Calculated properties

InGaZnO4 (amorphous, low density, 5.24 g/cm³), Ga atom (bonded to 4 O; 3.95 Å from the defect) at interstitial H (charge +1; as a hydroxyl; nearest metals Zn at 2.4 Å, In at 2.6 Å, In at 2.9 Å, In at 3.1 Å and Ga at 3.2 Å) / DFT-r2SCAN (remark: such values missed their lab check; a learned potential made the glass) / ⁷¹Ga quadrupolar coupling constant C_Q 18.8 MHz / asymmetry η_Q of the quadrupole coupling tensor 0.28